Simulation summary

* gaseous MgCp(tBu), name: (tert-butyl)(cyclopentadienyl)magnesium: ωB97M-V without VV10//ωB97X-D3(BJ) electric dipole moment 1.15 D
* anatase TiO2 [I41/amd], N on O's site next to Y on Ti's site, charge +1, spin 1/2, about Cs symmetry, nucleus: N with 1 O at 1.34 Å, 2 Ti at 1.98 to 2.13 Å and 1 Y at 2.42 Å, part of the defect and with the most spin: DD-PBE0 on HSE06 geometries (remark: the sign means little, as η is near 1) C_Q(¹⁴N) -4.49 MHz
* tungsten impurity at the CSL Σ9 (114)[1-10] symmetric tilt boundary in fcc iridium, most stable site, one solute atom per 1.25 nm²: r²SCAN distance between the tungsten solute and its closest iridium neighbor 2.66 Å, q_Bader of the W solute 1.37 e, atomic volume of the W solute (Voronoi) 15.0 Å^3
* aqueous cleavage of the Si-P bond of SiH2(OH)-PH2 (a cluster model of phosphorus-doped silicon) by HF2⁻ with NH4⁺, 3 further explicit waters, etchant at 1 mol/L, its parts already together, associative path: ωB97M-V/C-PCM//B3LYP-D4 (remark: this method missed its lab check) ΔG‡(25 °C, largest rise from reactants or any earlier minimum) 61.9 kJ/mol, log₁₀(k_TST/s⁻¹) per bond (25 °C, [preassociated etchant] = 1 M) 1.9
* (101) surface of α-cristobalite SiO2 with 4.9 Q³ silanols/nm², loss peak (mostly the O-H stretch of weakly hydrogen-bonded OH bonded to Si; the lower in wavenumber of 2 such) in the infrared difference spectrum (after less before, reacting groups only, field normal to the surface, 20 cm-1 line width) of the step O-HfI3* + H → O-HfI2* + HI (earlier: HfI4 binds at O-H and loses I as HI), 1.6 nm² cell: r2SCAN+rVV10 (remark: not checked against measurements; the product may have lower forms) IR intensity loss per cell (equivalent single line of the same peak height) 120 km/mol
* gas-phase ligand exchange Ru(acac)2(CO)2 + SiH2I2 → Ru(acac)I(CO)2 + SiH2IOC(CH3)(CHC(CH3)(O)), acac: acetylacetonate: transition-state theory with Eckart tunneling on PW6B95-D3(BJ)//ωB97X-D3(BJ) (ωB97X-V for some structures) (remark: not checked against measurements) common logarithm of the high-pressure limiting rate coefficient in cm³ molecule⁻¹ s⁻¹ at 100 °C -23.6, common logarithm of the high-pressure limiting rate coefficient in cm³ molecule⁻¹ s⁻¹ at 200 °C -22.0, common logarithm of the high-pressure limiting rate coefficient in cm³ molecule⁻¹ s⁻¹ at 300 °C -21.0, common logarithm of the high-pressure limiting rate coefficient in cm³ molecule⁻¹ s⁻¹ at 400 °C -20.3
* bare Ni(111), ordered monolayer of the thiol C12H10S (R-SH → RS* + ½ H2, R = biphenyl-4-yl), 3.85 molecules per nm², 2 per cell: optB88-vdW on rev-vdW-DF2 geometries (remark: not checked against measurements) reaction energy per molecule relative to the uncoated surface and gas-phase molecules (negative = favorable) -2.52 eV
* one Al adatom on the clean monoclinic ZrO2(-111) surface: transition-state theory on rev-vdW-DF2 with r2SCAN+rVV10's prefactor (remark: the same calculation in r2SCAN+rVV10 missed its lab check on barriers) hopping rate per path in the second easiest direction at 25 °C 0.0011 s⁻¹, hopping rate per path in the second easiest direction at 100 °C 1.9 s⁻¹, hopping rate per path in the second easiest direction at 250 °C 8900 s⁻¹, hopping rate per path in the second easiest direction at 400 °C 970000 s⁻¹